[revTPSS] YSc2In3N6 (space group C2/m), +0.5% (010) biaxial strain (remark: doubtful): hole mass (harmonic mean over directions) = 0.671 m_e